Simulation summary

compound, symmetry, case, functional, result
L12 ScIr3, Pm-3m, -, r2SCAN meta-GGA, "near-Fermi-level density of states (DOS, window half-width ≈ 0.2 eV) 0.985 states/eV per atom; Hill shear modulus 123.7 GPa; Young's modulus (Voigt–Reuss–Hill average) 321.3 GPa; elastic stiffness constant C11 358.7 GPa; elastic stiffness constant C12 218.5 GPa; elastic stiffness constant C44 181.0 GPa"
Ga2NAs, P3m1, -, vdW-DF, "near-Fermi-level density of states (DOS, window half-width ≈ 0.2 eV) 0.155 states/eV per atom"
Li2IrFeO4, No. 166, 3 GPa, GGA-PBEsol, "near-Fermi-level density of states (DOS, window half-width ≈ 0.2 eV) 0.671 states/eV per atom; degree of spin polarisation around EF -16.18 %; largest local magnetic moment (spin contribution) 3.873 μ_B"
Co2GeSi, P21/m, -, DFT-LDA, "near-Fermi-level density of states (DOS, window half-width ≈ 0.2 eV) 0.694 states/eV per atom; degree of spin polarisation around EF -5.01 %; largest local magnetic moment (spin contribution) 0.069 μ_B"
AlBP2, No. 164, -, DFT-LDA, "near-Fermi-level density of states (DOS, window half-width ≈ 0.2 eV) 0.304 states/eV per atom"
MoFeAl6, No. 12, +2.4% isotropic strain within the (100) plane, WC, "near-Fermi-level density of states (DOS, window half-width ≈ 0.2 eV) 0.524 states/eV per atom"
TaWTe4, No. 187, -, SCAN, "near-Fermi-level density of states (DOS, window half-width ≈ 0.2 eV) 0.510 states/eV per atom"
PtNiSi2, No. 31, -, GGA-PBE, "near-Fermi-level density of states (DOS, window half-width ≈ 0.2 eV) 0.301 states/eV per atom"
Fe3CoNi2, No. 123, -, r2SCAN meta-GGA, "near-Fermi-level density of states (DOS, window half-width ≈ 0.2 eV) 0.668 states/eV per atom; degree of spin polarisation around EF -62.41 %; largest local magnetic moment (spin contribution) 2.941 μ_B"
CsLaZr2Se6, No. 187, -, GGA-PBEsol, "near-Fermi-level density of states (DOS, window half-width ≈ 0.2 eV) 0.289 states/eV per atom"
Pt3Zn3AlSn, No. 38, 3 GPa, GGA-PBE, "near-Fermi-level density of states (DOS, window half-width ≈ 0.2 eV) 0.298 states/eV per atom"
VWN2, Pmn21, -, GGA-PBEsol, "near-Fermi-level density of states (DOS, window half-width ≈ 0.2 eV) 0.638 states/eV per atom"
MoP, No. 194, -, GGA-PBE, "near-Fermi-level density of states (DOS, window half-width ≈ 0.2 eV) 0.446 states/eV per atom"
CaTiB4C4, No. 83, -, LAK, "near-Fermi-level density of states (DOS, window half-width ≈ 0.2 eV) 0.126 states/eV per atom"
Ti5Nb, No. 25, -3% isotropic strain within the (001) plane, GGA-PBEsol, "near-Fermi-level density of states (DOS, window half-width ≈ 0.2 eV) 1.161 states/eV per atom; strain-induced change in total energy 25.30 meV atom⁻¹; direction-averaged in-plane stress σip (positive for tension) -7.642 GPa"
La2CoNiSe6, No. 148, cell parameters taken from La2CoNiS6, GGA-PBE, "near-Fermi-level density of states (DOS, window half-width ≈ 0.2 eV) 0.523 states/eV per atom"